First-principles data

Calculations on a C atom (bonded to 2 H and 2 C; one of 2 alike) of intact adsorbed butanal on amorphous Si3N4 with areal densities of 4.3 × 10¹⁴ NH2/cm² and 4.3 × 10¹⁴ NH/cm² (coverage 0.86 per nm²) with r2SCAN ΔSCF on r2SCAN+rVV10 geometries (remark: not checked against measurements; one small patch, and a learned potential made the glass; the surface is metastable, as it has a lower form; at best metastable, as a reacted form is lower) yield a core-level C 1s binding-energy shift (relative to C bonded to 2 H and 2 C in gaseous butanal, a mean over 2 such atoms) of -1.47 eV, an initial-state part of the C 1s shift (relative to C bonded to 2 H and 2 C in gaseous butanal, a mean over 2 such atoms) of -0.42 eV and a final-state (screening) part of the C 1s shift (relative to C bonded to 2 H and 2 C in gaseous butanal, a mean over 2 such atoms) of -1.05 eV. Calculations on a C atom (bonded to H, 2 C and Pt; one of 3 alike) of intact adsorbed Pt(MeCp)Me3 on amorphous Al2O3 with 7.2 F per nm² (coverage 0.90 per nm²) with PBEsol ΔSCF on r2SCAN+rVV10 geometries (remark: not checked against measurements; one small patch, and a learned potential made the glass; the surface is metastable, as it has a lower form) yield a core-level C 1s binding-energy shift (relative to C bonded to H, 2 C and Pt in gaseous Pt(MeCp)Me3, a mean over 3 such atoms) of 0.58 eV.